* the gas-phase dissociation HfCp(OMe)3⁺ → Hf(OMe)3 + Cp⁺: ωB97M-V//ωB97X-D3(BJ) (remark: not checked against measurements) D(0 K) 4.47 eV
* electron-induced dipolar dissociation of gaseous NbF4Cl into Cl⁻ and NbF4⁺: B2GP-PLYP-D3(BJ)//ωB97X-D3(BJ) (remark: not checked against measurements) thermochemical threshold at 0 K 8.29 eV
* Cu(Mn) Σ11 (113)/[1-10] symmetric tilt grain boundary, fcc Cu host with Mn at the boundary, one solute per 0.85 nm² of boundary area: RPBE (remark: the same calculation in r2SCAN missed its lab check) segregation energy at the most stable site, relative to a substitutional site in bulk Cu (negative = favorable segregation) -0.07 eV
* VSi2 [P6_222], interstitial hydrogen atom: LAK + defect scattering theory (remark: not checked against measurements; only the initial slope, as a whole at.% may add far less) average residual resistivity per at.% over crystal directions, dilute limit 5.13 μΩ cm per at.%
* HfCu2P2 [P-3m1], r2SCAN structure: LAK areal ballistic conductance for transport normal to the (0001) plane 0.167 ×10¹⁵ S/m², areal ballistic conductance for transport normal to the (10-10) plane 0.131 ×10¹⁵ S/m², areal ballistic conductance for transport normal to the (11-20) plane 0.127 ×10¹⁵ S/m², areal ballistic conductance for transport normal to the (10-11) plane 0.138 ×10¹⁵ S/m²
* anatase TiO2 with 1 Mg for Ti and 1 interstitial Mg in 8 formula units, lowest arrangement found, stress-free, space group P1, the ideal anatase cell's axes a ≤ b: DFT (PBEsol) (remark: not checked against measurements) cell parameter a 3.813 Å, b 3.923 Å, unit-cell dimension c 9.337 Å, V_cell/Z 34.91 Å^3, max. cell-angle deviation from 90° 0.4 °
* clean Ru(0001) surface, reaction RuO4 → RuO3* + O* at a full inhibitor layer of 3-hexyne (bound by hexyne → C6H9* + ½ H2; 3.2 per nm²), less one molecule per cell,, 1.57 nm² surface unit cell: optB88-vdW//r2SCAN+rVV10 (remark: not checked against measurements; other bonds change too) energy change of reaction from isolated reactants to adsorbed products -4.53 eV
* non-crystalline In–Ga–Zn oxide with [In]:[Ga]:[Zn] = 5:1:3, Zn atom (neighbours O at 1.88, 1.90 and 1.90 Å; nearest metal Zn at 2.90 Å; 2.54 Å from the defect) at an O vacancy (charge +2; the missing O was bonded to 2 In and 2 Zn; nearest metals In at 2.4 Å, Zn at 2.5 Å, Zn at 2.5 Å, In at 2.7 Å and Zn at 3.0 Å): r2SCAN meta-GGA (remark: such values missed their lab check; a learned potential made the glass) ⁶⁷Zn quadrupolar coupling constant C_Q 56.2 MHz, EFG tensor asymmetry 0.05
* a free-standing (100) film of 8 cation layers cut from antipolar orthorhombic (Pbca) HfO2, indexed on a 10.0 × 5.2 × 5.0 Å cell, bare: r2SCAN+rVV10 (remark: not checked against measurements; the k-mesh can miss a band edge) two-surface average ionization energy (IE) 7.45 eV, electron affinity E_vac − EC (avg. of both sides) 3.14 eV, calculated bandgap energy (counting any surface states) 4.31 eV
* self-trapped holes (a peroxide at charge +2) in amorphous Ga-Zn oxide (Ga:Zn = 2:1), on atoms within a few Å of an O site at the top of the valence band, originally bonded to Zn at 1.81 Å, Zn at 1.84 Å, Zn at 1.91 Å: HSE06 hybrid DFT (remark: a learned potential made the glass; not checked against measurements, and a related check on crystals missed; a single hole may be bound too weakly; one site in one model) U_eff -0.65 eV
* antipolar orthorhombic (Pbca) Hf0.5Zr0.5O2 doped with 18.8 cat.% Er, charge-compensated by oxygen vacancies on 4.69% of the O sites, no applied stress, one SQS realization with cell contents Hf13Zr13Er6O61: r2SCAN+rVV10 (remark: the antipolar phase is strongly distorted; a more distorted form of the stress-free antipolar phase is lower) effective coordination number of O 3.4, average bond distance of O to its bonded neighbors 2.153 Å
* underdense amorphous InGaZnO4 of density 5.24 g/cm³, O atom (bonded to 3 In and 1 Zn; 3.35 Å from the defect) at interstitial H (charge +1; as a hydroxyl; nearest metals Zn at 2.4 Å, Zn at 2.5 Å, In at 2.7 Å, Ga at 3.5 Å and In at 3.6 Å): r2SCAN meta-GGA (remark: such values missed their lab check; a learned potential made the glass) ¹⁷O C_Q 2.37 MHz, EFG tensor asymmetry 0.62